Simulation summary

[r2SCAN+rVV10] Ba7InBi2O2 (I4/mmm): 5d-projected local density of states at the Fermi level per eV per barium atom = 0.10, 5s-projected local density of states at the Fermi level per eV per indium atom = 0.004, 5p-projected local density of states at the Fermi level per eV per indium atom = 0.58, 6s-projected local density of states at the Fermi level per eV per bismuth atom = 0.002, 6p-projected local density of states at the Fermi level per eV per bismuth atom = 0.034, 2p-projected local density of states at the Fermi level per eV per oxygen atom = 0.001
[r²SCAN] SrLa4Au5 (P4/mmm): mean net atomic charge of Sr from Bader analysis = 1.35 e, mean net atomic charge of La from Bader analysis = 1.51 e, mean net atomic charge of Au from Bader analysis = -1.48 e